Simulation summary

We ran r2SCAN on HSE06 geometries on N on O's site in bixbyite In2O3 (space group Ia-3) (charge 0, spin 1/2, about C1 symmetry, nucleus: N with 4 In at 2.13 to 2.48 Å, part of the defect and with the most spin) and found that its quadrupole coupling eQVzz/h of ¹⁴N is 5.14 MHz and its net spin on the atom (in its Voronoi cell) is 0.809 electrons. When oxygen vacancy occupied by one hydrogen atom in amorphous InGaZnO4 (quench rate 270 K/ps) is calculated with HSE06 (relaxed in HSE06) (remark: a learned potential made the glass; not checked against measurements), the standard deviation over sites of the reaction energy per H of filling the vacancy from H2 gas (charge 0 when empty and +1 when filled, Fermi level at the conduction band minimum) is 0.30 eV and the standard deviation over sites of the reaction energy per H of filling the vacancy from H2 gas (charge +2 when empty and +1 when filled, Fermi level at the conduction band minimum) is 0.51 eV.